Simulation summary

CdSnSTe in Cm, monoclinic
functional: PET-OMat-S (machine-learned potential)
volume: 32.7 Å³ per atom

FrRb3TeSe in I212121
functional: HSE06 hybrid DFT
theoretical band gap: 2.33 eV

SnGe5Se5Te in P3m1, trigonal, under 1.5 GPa
functional: B3LYP
remark: doubtful: it relaxed to a cell whose proportions differ from the given one's by over 8%; without LO-TO splitting
top optical phonon: 212 cm⁻¹

CuCNO in P63mc
functional: r2SCAN meta-GGA
volume: 12.2 Å³ per atom

MgCd2S2Se in I-4m2
functional: r2SCAN meta-GGA
shear modulus (Hill average): 17.31 GPa
Young's modulus (Hill average): 47.21 GPa
elastic constant C11: 87.70 GPa
elastic constant C12: 35.92 GPa
elastic constant C13: 51.10 GPa

BaSr2Zn in I4/mmm, tetragonal
functional: HSE06 hybrid DFT
energy of formation: -0.08 eV per atom

Nb3Rh in Fm-3m, cubic
functional: GGA-PBEsol
energy of formation: -0.23 eV per atom

NiCuSn4 in P4/mmm, +3.6% shear strain between [110] and [001]
functional: TM
density of states within about 0.2 eV of the Fermi level: 0.383 states/eV per atom
shear stress: 0.711 GPa

rock-salt calcium oxide, [110]–[001] shear strain: +1.8%
functional: r²SCAN+D4
lowest optical phonon at the zone centre (negative if imaginary): 286.5 cm⁻¹
mean electronic relative permittivity: 3.527
long-wavelength refractive index (mean over directions): 1.878
lab value: unstrained CaO (Fm-3m): electronic permittivity 3.4 (from n squared); unstrained CaO (lime, cubic, Fm-3m): refractive index 1.837 (at 589 nm)

ZrAlB4 in Pmmm, orthorhombic, m/n superlattice, m = 1, n = 1
functional: HSE06 hybrid DFT
volume: 9.3 Å³ per atom

L10 VPt, -2% biaxial strain parallel to (001)
functional: PBEsol+DMFT
largest lasting moment of a d shell in the paramagnet: 0.284 μB
largest instantaneous moment of a d shell: 1.913 μB
mass enhancement of the quasiparticles: 1.343

CaAg2S2 in P-3m1, trigonal
functional: r2SCAN meta-GGA
volume: 20.7 Å³ per atom

ordered Cd0.8Zn0.2Se in I-4m2, tetragonal
functional: AM05
theoretical smallest direct gap: 0.761 eV

ZnSn2 in C2/m, monoclinic
functional: MS-PBEl
density of states within about 0.2 eV of the Fermi level: 0.470 states/eV per atom
mean Fermi velocity: 11.58 10⁵ m/s

chalcopyrite AgInSe2 in I-42d
functional: r2SCAN meta-GGA
highest zone-centre vibration of the computed cell: 206.9 cm⁻¹

RbGeP in R3m, rhombohedral
functional: r2SCAN meta-GGA
density: 3.884 g/cm³
mean distance to the nearest neighbour: 2.771 Å
lattice constant a: 3.773 Å
lattice constant c: 19.67 Å
mean distance from the Rb site to its 14 nearest neighbours: 3.657 Å

CuCoS2 in P21/m, monoclinic
functional: PET-OMat-S (machine-learned potential)
bulk modulus: 97 GPa

Na2ThSnS4 in P2/m, monoclinic
functional: MGGAC
mean electron mass: 1.00 electron masses

Pt3SeS3Te2 in P3m1, trigonal
functional: HSE06+D3(BJ)
volume: 18.9 Å³ per atom

CdIrZn2 in I-4m2
functional: PET-OMat-S (machine-learned potential)
shear modulus (Hill average): 33.02 GPa
Young's modulus (Hill average): 91.55 GPa
elastic constant C11: 151.6 GPa
elastic constant C12: 145.7 GPa
elastic constant C13: 104.9 GPa
elastic constant C33: 192.4 GPa

CsLiGeF6 in P312, trigonal, (0001)-plane biaxial strain: +3%, cell clamped out of plane
functional: SevenNet-l3i5 (machine-learned potential)
energy relative to the unstrained cell: 5.638 meV/atom
mean in-plane stress, positive in tension: 1.582 GPa

NiInGe in F-43m
functional: optPBE-vdW
theoretical band gap: 0.00 eV

Ca3PBrI2 in Pm, monoclinic, constrained to the Cd3PBrI2 lattice
functional: HISS+SOC
theoretical smallest direct gap: 3.051 eV

BaMg2N2 in P-3m1, trigonal, under 3 GPa
functional: r2SCAN meta-GGA
theoretical band gap: 1.29 eV